First-principles data

Ag₄SiGeTe₆ (Cm, #8) by GGA-PBEsol => mixing enthalpy with respect to Cmc21 Ag₂SiTe₃ and Cmc21 Ag₂GeTe₃ -0.174 meV atom⁻¹